DFT results

vdW-DF-C09 run on SrCd₆Zn₂Ag₂ (Amm2) (remark: doubtful) finished: ΔE_mix vs. P6̄m2 SrCd₆Zn₄ and P6̄m2 SrCd₆Ag₄ = 0.639 meV/atom
MS-B86bl run on KLi₂AcBi₂ (P3̄m1), point defect Zn_Li, substituted fraction x = 1/8 finished: calculated HOMO-LUMO gap = 0.000 eV